Task: estimate the HSE06 result for CsKTeCl4I2 (No. 119) (remark: doubtful: it includes the strain energy of another functional's geometry).
Answer: ΔH_mix relative to Cs2TeCl4I2 (I4/mmm) and K2TeCl4I2 (I4/mmm) 2.923 meV atom⁻¹

Task: estimate the WC result for ordered Cs0.5K1.5TeCl4I2 (No. 115) (remark: doubtful: the cell and its end members may not have kept one structure).
Answer: ΔH_mix relative to Cs2TeCl4I2 (I4/mmm) and K2TeCl4I2 (I4/mmm) 1.960 meV atom⁻¹